| Crystal | Symmetry | Theory | Result |
|---|---|---|---|
| Cr$_{2}$SiO$_{5}$ | I4$_{1}$/amd | r²SCAN | shear modulus G 113.8 GPa; E 289 GPa |
| gallium orthoniobate | I4$_{1}$md | r²SCAN | formation energy -2.51 eV/atom |
| KNiAs | P63/mmc | r2SCAN+rVV10 | net magnetization 0.00 Bohr magnetons per atom |
| Eu(OH)Cl·2H2O | P21 | r2SCAN+rVV10 | formation energy -1.53 eV/atom |
| LiMn$_{2}$FeF$_{8}$ | P$\bar{1}$ | r2SCAN+U | mean atomic volume 11.1 Å³/atom |
| GdIr$_{3}$Si$_{2}$ | P6/mmm | r²SCAN | formation energy -0.99 eV/atom |
| LaBiOSe$_{2}$ | P4/nmm | r2SCANh | net magnetization 0.00 Bohr magnetons per atom |
| Sb$_{2}$SiO$_{5}$ | Cmc2$_{1}$ | HSE06 | computed E$_{g}$ (direct) 4.38 eV |
| RbNaGeF$_{6}$ | F$\bar{4}$3m | r2SCAN+rVV10 | formation energy -2.98 eV/atom |
| CsV3Sn4Sb | P6/mmm | r²SCAN | net magnetization 0.00 Bohr magnetons per atom |
| RbBeB$_{3}$O$_{6}$ | P1 | r2SCAN+rVV10 | formation energy -2.64 eV/atom |
| KTaWN$_{4}$ | I$\bar{4}$ | r2SCAN+rVV10 | mean atomic volume 20.1 Å³/atom |